Simulation summary

## Cu2PbO2 (C2/c)
mBJ results
electron effective mass m*: 0.45 m_0